Simulation summary

Task: estimate the PBEsol result for TaMoIr2 in P4/mmm.
Answer: DOS near EF (about ±0.4 eV) 0.766 states/eV per atom

Q: What does vdW-DF-cx give for Co2Mg2Si in P4/mbm, #127?
A: The DOS near EF (about ±0.4 eV) is 0.599 states/eV per atom.